Computed values

formula, case, functional, remark, "lg θeq for molecular adsorption at 250 °C, with no reactions considered"
"dehydrated a-SiO₂ (1.4 free OH nm⁻², strained and exposed Si)", "SiH4 adsorbed, surface cell area 1.45 nm², p = 10 Pa", transition-state theory on HSE06-D3(BJ)//r²SCAN+rVV10, not checked against measurements; one patch of a glass that a learned potential made; the slab has a lower form, -6.5